First-principles data

1. La2CoAu (space group R-3m): r2SCAN field gradient Vzz (La) -2.24 ×10²¹ V/m², field gradient's asymmetry (La) 0.00, quadrupole coupling size (La) 11.2 MHz, highest NQR line (La) 2.39 MHz, field gradient Vzz (Co) -1.02 ×10²¹ V/m², field gradient's asymmetry (Co) 0.00